compound & system & method & remark & Nd segregation energy relative to the central layer of the film, negative for favorable segregation [eV per Nd] \\
\hline
a free-standing (100) film of 6 cation layers cut from polar orthorhombic (Pca21) ZrO2 & polar axis c, 1×2 cell, bare, doped with 2 Nd for Zr and 1 O vacancy per 51 Å² cell, dopants in the second cation layer & r²SCAN on r²SCAN+rVV10 geometries & the same calculation in r2SCAN+rVV10 missed its lab check; the doped film is only metastable with the dopants in the middle & -0.049 \\